Computed values

Q: What does ωB97X-D3(BJ) give for the gas-phase reaction Si(CH3)2(N(CH3)2)2 + Si(NH2)4 → Si(CH3)2(NH2)(N(CH3)2) + Si(NH2)3(N(CH3)2) (second reactant: a molecular model of an amino group; surface modeled: silicon nitride)?
A: The TS entropy at 298 K and 1 bar relative to separated reactants (singlet pathway, step 1 of 2) is -214.4 J/(mol K) and the ZPE correction to the TS enthalpy relative to the isolated reactants (singlet surface, step 1 of 2) is 13.1 kJ mol⁻¹.

Q: What does ωB97X-D3(BJ) give for the gas-phase oxidative addition Rh(acac)(CO) + CH4 → RhH(acac)(CH3)(CO) (acac: acetylacetonate)?
A: The TS entropy at 298 K and 1 bar relative to separated reactants (singlet pathway, step 2 of 2) is -138.9 J/(mol K) and the ZPE correction to the TS enthalpy relative to the isolated reactants (singlet surface, step 2 of 2) is -0.7 kJ mol⁻¹.

Q: What does ωB97X-D3(BJ) give for the vapor-phase ligand metathesis of MoCl₅ with BH₃ giving MoHCl₄ and BH₂Cl?
A: The transition-state entropy at 298 K and 1 bar (relative to the separated reactants, doublet path, step 2 of 2) is -131.7 J/(mol K) and the zero-point contribution to the transition-state enthalpy (relative to the separated reactants, doublet path, step 2 of 2) is 8.5 kJ/mol.

Task: estimate the ωB97X-D3(BJ) result for the vapor-phase ligand metathesis of TiBr₄ with BCl₃ giving TiBr₃Cl and BBrCl₂.
Answer: TS entropy at 298 K and 1 bar relative to separated reactants (singlet pathway, step 1 of 2) -157.7 J/(mol K) and ZPE correction to the TS enthalpy relative to the isolated reactants (singlet surface, step 1 of 2) 0.3 kJ mol⁻¹